Computed values

We ran MS2 on tetragonal Pt3Ni3PdSi2 [I-4m2, #119] (under 6 GPa pressure) and found that its density of states within about 0.2 eV of the Fermi energy is 0.728 states/eV per atom.

When orthorhombic W3Mo5 [Imm2, #44] is calculated with r2SCAN, the density of states within about 0.2 eV of the Fermi energy is 0.489 states/eV per atom.

We ran LDA on tetragonal Hf4WN4 [I4/m, #87] (+3.6% isotropic strain within the (100) plane) and found that its density of states within about 0.2 eV of the Fermi energy is 0.220 states/eV per atom.

When tetragonal VMoNi8 [P4/m, #83] (uniaxial [100] strain of +1.6%) is calculated with TM, the density of states within about 0.2 eV of the Fermi energy is 1.161 states/eV per atom.